First-principles data

| compound | symmetry | method | density [g/cm^3] | energy above the convex hull of competing phases [meV atom⁻¹] | cohesive energy per atom [eV/atom] | density of states at the Fermi energy [per eV per atom] |
|---|---|---|---|---|---|---|
| Au3Sn | I4/mmm | r2SCAN | 15.48 | 76 | 3.34 | 0.25 |